Simulation summary

| compound | symmetry | system | method | remark | result |
|---|---|---|---|---|---|
| solid C20H40Cl2N4Si2 (SMILES CC(C)(C)N1C=CN(C(C)(C)C)[Si]1(Cl)[Si]1(Cl)N(C(C)(C)C)C=CN1C(C)(C)C) | - | P21/c phase, molecular solid, 4 formula units in each primitive cell | rev-vdW-DF2 | - | mean Si-Cl bond length 2.139 Å; mean Si-N bond length 1.747 Å; mean Si-Si bond length 2.396 Å; shortest intermolecular C-H contact 2.73 Å; shortest intermolecular Cl-H contact 2.81 Å; shortest intermolecular H-H contact 2.29 Å |
| surface reaction CH<sub>3</sub>Cl_ads → CH<sub>3</sub>_ads + Cl_ads on single-crystal Ru(0001) | - | - | harmonic transition-state theory on optB88-vdW//rev-vdW-DF2 | the same calculation in rev-vdW-DF2 missed its lab check on barriers | log10 of the forward rate constant in s⁻¹ (200 °C) 6.3; log10 of the forward rate constant in s⁻¹ (300 °C) 7.4; log10 of the forward rate constant in s⁻¹ (400 °C) 8.2; log10 of the backward rate constant in s⁻¹ (300 °C, per site at unit coverages) -7.9; log10 of the reaction probability per collision from the gas (300 °C) -2.2 |
| amorphous oxide with a metal composition of In:Ga:Zn = 2:1:1 | - | Ga atom (bonded to 4 O; 2.33 Å from the defect) at interstitial H (charge -1; as a hydroxyl; nearest metals Ga at 2.3 Å, Zn at 2.5 Å, In at 2.7 Å, In at 2.8 Å and Zn at 2.8 Å) | DFT (r2SCAN) | not checked against measurements; a learned potential made the glass; it may ionize in a larger cell; metals trap two of the electrons, and in HSE06 such forms are almost never as stable as charge +1; includes a lasting rearrangement of the glass; without the cell's charged background, about 0.2 eV higher per unit of positive charge; with the core hole its sign may differ | initial-state Ga 1s binding-energy shift (relative to its element's mean in the defect-free film) 0.04 eV; initial-state Ga 1s binding-energy shift (relative to the same atom without the defect) 0.68 eV |
| amorphous MoO3 with 4.1 OH per nm² (a model of molybdenum's native oxide) | - | reaction Hf(NMe2)4 → Hf(NMe2)3* + NMe2* (Hf(NMe2)4 = tetrakis(dimethylamido)hafnium) at a full inhibitor layer of butanethiol (bound by BuSH + OH* → C4H9S* + H2O; 4.1 per nm²), less one molecule per cell,, 1.46 nm² cell | r2SCAN+rVV10 | not checked against measurements; in the adsorbed product the ligand only bridges to the surface; one patch of a glass that a learned potential made | reaction energy (from the separated reactants to the adsorbed products) -0.98 eV |
| CuAu-ordered GaAlAs<sub>2</sub> | - | Be-on-Al substitution (Be<sub>Al</sub>), atomically ordered alloy, growth limit most favourable to defect formation, beryllium and aluminum chemical potentials of -0.1 and -0.94 eV, respectively, measured from the elements | r2SCAN with HSE06 band edges | not checked against measurements | formation energy with Fermi level at valence band top (charge -1) 0.80 eV; formation energy with Fermi level in mid gap -0.12 eV |
| BCl<sub>3</sub>/α-quartz SiO<sub>2</sub>(0001) (bare, Si–O–Si-terminated) | - | adsorbed without dissociation, 0.70/nm² | HSE06-D3//r2SCAN+rVV10 | not checked against measurements | adsorption energy (negative if bound) -0.41 eV |
| an isolated pair of neutral Bi atoms | - | lowest electronic state found, relative to the separate atoms | scalar-relativistic MP2 | not checked against measurements | interaction energy (0.9 Å apart) 740.8 eV; interaction energy (1 Å apart) 468.9 eV; interaction energy (1.1 Å apart) 300.1 eV |
| CHNH adsorbed on Al/Rh-terminated RhAl(110) | - | - | rev-vdW-DF2 | - | shortest bond from adsorbate C to surface Rh 2.03 Å; shortest bond from adsorbate N to surface Al 1.95 Å; shortest bond from adsorbate N to surface Rh 2.27 Å; C-H bond length within the adsorbate 1.10 Å; C-N bond length within the adsorbate 1.36 Å; N-H bond length within the adsorbate 1.03 Å |
| bare m-HfO<sub>2</sub>(-111) surface | - | F atom (in F5Mo; bonded to Mo, and to 2 Hf of the surface) of the adsorbed product of the step MoF6 → MoF5* + F*, at a coverage of 0.76/nm² | PBEsol ΔSCF on r2SCAN+rVV10 geometries | not checked against measurements; the product may have lower forms | core-level F 1s binding-energy shift (relative to F bonded to Mo in gaseous MoF6) -2.91 eV |
| gallium mononitride | #186 | substitutional S on the N site at a mixed-type threading dislocation with b = a + c, b = 1/3⟨11-23⟩, line direction [0001], slip plane (1-100), lowest-energy core found, one defect every 10.4 Å along the line | HSE06 on r2SCAN geometries | the same calculation in r2SCAN missed its lab check in Si; may not be converged with the cell's size | binding energy to the dislocation (positive if they attract, charge +1) 1.99 eV |
| a-TiO<sub>2</sub>(101) (a = anatase), initially bare, with 1.7 O per nm² each replaced by 2 F | - | removal of one surface atom as TiF4(g), in-plane supercell area: 1.16 nm2 | r2SCAN+rVV10 | not checked against measurements; an upper bound | removal energy (at the easiest site found, with any ligands taken from the surface) 5.80 eV |
| Rh(C<sub>2</sub>H<sub>4</sub>)<sub>2</sub>* dissociation into Rh(C<sub>2</sub>H<sub>4</sub>)* and C<sub>2</sub>H<sub>4</sub>* on Rh(111) | - | - | harmonic transition-state theory on optB88-vdW//rev-vdW-DF2 | the same calculation in rev-vdW-DF2 missed its lab check on barriers | log10 of the forward rate constant in s⁻¹ (200 °C) 11.2; log10 of the forward rate constant in s⁻¹ (300 °C) 11.3; log10 of the forward rate constant in s⁻¹ (400 °C) 11.4; log10 of the backward rate constant in s⁻¹ (300 °C, per site at unit coverages) 10.0 |
| reaction MoF* → Mo* + F* on Mo(110) precovered with 10.7 F per nm² | - | periodic surface cell of 1.12 square nanometres | optB88-vdW//rev-vdW-DF2 | the same calculation in rev-vdW-DF2 missed its lab check on clean surfaces' barriers; the layer has a lower arrangement that the search missed; the saddle has no imaginary mode on a rigid slab; the layer rearranges into a higher form than its reference, and a lower one may exist | energy of the transition state less that on the clean surface, both relative to the gas 0.61 eV |
| hexagonal lanthanum(III) oxide | #164 | H at an interstitial site (H<sub>i</sub>), defect charge 0, electron spin 1/2, symmetry close to trigonal D<sub>3d</sub> | r2SCAN on HSE06 geometries | this charge is never the stable one | net spin on all the H atoms 0.62 electrons; net spin on all the La atoms 0.00 electrons; net spin on all the O atoms 0.38 electrons |
| gas-phase ion-pair formation e⁻ + n-C5H12 → nBu⁺ (rearranged) + CH3⁻ + e⁻ | - | parent molecule: pentane | r2SCAN-D4//ωB97X-D3(BJ) | not checked against measurements | thermochemical threshold energy at 0 K 10.62 eV |
| a free-standing (111) film of 5 cation layers cut from monoclinic (P21/c) Hf0.5Zr0.5O2 | - | Hf and Zr in alternate planes, in-plane lattice relaxed, with areas as cut, bare | r2SCAN+rVV10 | not checked against measurements; the k-mesh can miss a band edge | ionisation energy (mean of both faces) 7.20 eV; electron affinity (mean of both faces) 2.88 eV; calculated band gap (counting any surface states) 4.31 eV |
| indium gallium zinc oxide | #10 | Ga-on-Zn antisite neighboring an O interstitial (Ga<sub>Zn</sub>–O<sub>i</sub>), Ga and Zn ordered in rows, charge 0, spin 1/2, about C1 symmetry, nucleus: Zn with 6 O at 2.00 to 2.29 Å, 2.29 Å from the atom with the most spin | PBEsol on HSE06 geometries | this charge is never the stable one; the isotropic part lacks core polarization | isotropic ⁶⁷Zn hyperfine coupling a -6.00 MHz; axial ⁶⁷Zn hyperfine coupling b (A∥ = a + 2b) 3.15 MHz |
| amorphous In-Ga-Zn oxide (In:Ga:Zn = 1:2:1) | - | O atom (bonded to 1 In and 2 Ga; 2.81 Å from the defect) at interstitial H (charge -1; as a hydroxyl; nearest metals Ga at 2.5 Å, Ga at 2.6 Å, Zn at 2.6 Å, In at 2.8 Å and Ga at 2.8 Å) | DFT (r2SCAN) | such values missed their lab check; a learned potential made the glass; it may ionize in a larger cell; metals trap two of the electrons, and in HSE06 such forms are almost never as stable as charge +1 | quadrupole coupling C_Q of ¹⁷O 5.34 MHz; field-gradient asymmetry η 0.53 |
| hydrogenated amorphous silicon carbide (SiC:H) with 42% H (modelled as Si40C44H60) | - | one NH3 molecule, at one cell's lowest site, centred 2.42 Å from the nearest atom of the undisturbed glass, closest contact H to H 1.77 Å, at rest | r2SCAN+rVV10 | the glass is a bond-switching model | harmonic wavenumber of the guest with the glass held still (7th highest mode) 240 cm-1; harmonic wavenumber of the guest with the glass held still (8th highest mode) 190 cm-1; harmonic wavenumber of the guest with the glass held still (9th highest mode) 190 cm-1; harmonic wavenumber of the guest with the glass held still (10th highest mode) 170 cm-1; harmonic wavenumber of the guest with the glass held still (11th highest mode) 100 cm-1; harmonic wavenumber of the guest with the glass held still (12th highest mode) 80 cm-1 |
| freestanding (001)-oriented ZrO<sub>2</sub> thin film 12 cation layers thick, cut from the ferroelectric orthorhombic Pca2_1 phase | - | c as polar axis, positive polar surface functionalized with OH⁻ and negative one with H⁺, areal density 1 per 27 Å² each | PBEsol on r2SCAN+rVV10 geometries | not checked against measurements | surface energy (mean of both faces, relative to the crystal and free H2O at 0 K) 1.16 J/m2; energy relative to the bulk monoclinic (P21/c) phase and free H2O at 0 K 212.8 meV per cation; energy of the crystal that it was cut from relative to the bulk monoclinic (P21/c) phase 52.3 meV per cation |
| C-alloyed polar Pca2₁ Hf<sub>0.5</sub>Zr<sub>0.5</sub>O<sub>2</sub> with C on 12.5% of cation sites | - | σ = 0, single SQS configuration, Hf<sub>14</sub>Zr<sub>14</sub>C<sub>4</sub>O<sub>64</sub> | DFT-PBEsol | not checked against measurements; uncertain, as one strain is very soft | Hill bulk modulus 160 GPa; Hill shear modulus 62 GPa |
| a-Al<sub>2</sub>O<sub>3</sub> with an OH site density of 7.2 sites/nm² | - | reaction [C8H17S]* + MoO2Cl2 → Cl* + [C8H17S]MoO2Cl at a full inhibitor layer of 1-octanethiol (bound by OctSH + OH* → C8H17S* + H2O; 4.5 per nm²), supercell area 1.11 nm², p<sub>gas</sub> = 10 Pa | transition-state theory on optB88-vdW//r2SCAN+rVV10 | not checked against measurements; from a constrained structure, not a true saddle; one patch of a glass that a learned potential made; the slab has a lower form; the top may be a constrained point on the way into the layer; with estimated vibrations | log10 of the net rate per site in s⁻¹, ignoring competing reactions (250 °C) -0.5; log10 of the net rate per site in s⁻¹, ignoring competing reactions (400 °C) -0.4; log10 of the net rate per site in s⁻¹, ignoring competing reactions (550 °C) -0.3 |
| appearance of O⁺ from gaseous CrOF<sub>2</sub> under electron impact (co-products: CrF<sub>2</sub> + 2 e⁻) | - | - | PBE0-D3(BJ)//ωB97X-D3(BJ) | not checked against measurements | thermochemical threshold energy at 0 K 18.45 eV |
| an O vacancy with added NH near the interface of amorphous SiO2 on amorphous InGaZnO4 (model 2) | - | 2.3 Å into the amorphous InGaZnO4 from interface 1 | HISS | one site in one model; the defect moves or rebonds away from this site; an unsure charge correction; a lower structure may be missing; not checked against measurements | binding energy (positive if bound) relative to a free NH radical (Fermi level at the CBM of amorphous InGaZnO4) 4.45 eV |
| isolated neutral O–Cu atom pair | - | lowest state found, impact parameter b = 0, vs. E<sub>cm</sub> | scalar-relativistic LDA | not checked against measurements | distance of closest approach (at 1 eV) 1.258 Å; distance of closest approach (at 3 eV) 1.214 Å; distance of closest approach (at 10 eV) 1.112 Å; distance of closest approach (at 30 eV) 0.960 Å; distance of closest approach (at 100 eV) 0.746 Å; distance of closest approach (at 300 eV) 0.558 Å |
| Al(C<sub>2</sub>H<sub>5</sub>)I<sub>2</sub>(ads) → AlI<sub>2</sub>(ads) + C<sub>2</sub>H<sub>5</sub>(ads) on mixed-terminated (Al/Sc) Al<sub>3</sub>Sc(111) | - | - | rev-vdW-DF2 | - | Al-C distance in the transition state (breaking bond) 2.52 Å; magnitude of the transition state's imaginary frequency (rigid slab) 135 cm-1; net Bader charge on the adsorbate in the transition state -1.28 e; zero-point correction to the forward barrier -0.04 eV |
| gaseous GeBr4 | - | name: germanium tetrabromide | ωB97X-D3(BJ) | - | Ge-Br distance (center to ligand) 2.263 Å; smallest Br-Ge-Br angle 109 degrees; largest Br-Ge-Br angle 110 degrees |
| (001)-(2×1) surface of Si with a Ge surface layer one atom thick, clean away from the reaction site | - | reaction Si2H5* → SiH2* + SiH3* (decomposition of an adsorbed fragment; the group's SiH3 moves to a surface Ge atom that is three or more bonds from its site, and its Si atom bonds to a surface Ge atom that is two bonds from its site) at the two atoms of one dimer (Ge-Si2H5 and Ge-H), 2.36 nm² simulation cell | RPBE//r2SCAN+rVV10 | not checked against measurements | reaction energy (to the product, at the best site found) -0.32 eV |
| AuCu3-type LaPd<sub>3</sub> | - | r2SCAN-relaxed structure | HSE06 + Boltzmann transport with a constant relaxation time | the same calculation in r2SCAN missed its lab check on Hall coefficients for a constant mean free path | ordinary weak-field Hall coefficient at 295 K (negative if electron-like) 0.886 ×10⁻¹⁰ m³/C |
| Si-terminated CoSi<sub>2</sub>(111) with subsurface interstitial Cl | - | 2.0 Cl atoms/nm², lowest-energy site 2.58–5.16 Å below the surface | BEEF-vdW on rescaled rev-vdW-DF2 geometries | the same calculation in rev-vdW-DF2 missed its lab check on pure metals; the thin clean slab is slightly more stable with its upper planes slid; a whole plane shifted sideways, so it may depend on the slab's size | absorption energy (Cl taken from gaseous HCl minus ½ H2, negative if exothermic) 5.14 eV; energy relative to Cl on the surface 6.08 eV |
| 1L-NbOCl<sub>2</sub> in the NbOI<sub>2</sub>-type phase | - | under +1% biaxial strain, relaxed from a polar initial structure | DFT-PBEsol | not checked against measurements | lattice constant along the metal-oxygen chain axis 3.907 Å; lattice constant along the halogen-bridged axis 6.717 Å; thickness between its outer atomic planes 3.85 Å; metal dimerization (long minus short metal-metal distance across the halogen bridges) 0.824 Å; in-plane 2D polarization 175 pC/m; effective charge of a metal atom over its polar displacement 9.7 e |
| bulk MgCl2 | R-3m | etch reaction MgCl2(s) + CF3COOH(g) → MgCl(CF3COO)(g) + HCl(g) | r2SCAN+rVV10 | - | overall reaction energy per atom removed 2.47 eV |